Simulation summary

[r²SCAN+rVV10 on rev-vdW-DF2 geometries] adsorbate-free Ru(0001) surface, ordered monolayer of the carboxylic acid C8H8O2 (R-COOH → RCOO* + ½ H2, R = benzyl), 3.17 molecules per nm², 1 per cell (remark: this kind of calculation missed its lab check; such changes were mostly too negative): ΔΦ = -1.33 eV